crystal & system & theory & remark & harmonic vibrational frequency [cm^-1] \\
\hline
α-cristobalite SiO2(101) with 4.9 single silanols per nm² & band of the bend of OH bonded to Hf and Si (one mode per cell) at the reacting site before the step O-HfCl3* + H2O2 → O-HfCl2(OOH)* + HCl (earlier: HfCl4 binds at O-H and loses Cl as HCl), 1.6 nm² cell & HSE06-D3(BJ) & such values missed their lab check in r2SCAN+rVV10 & 1129 \\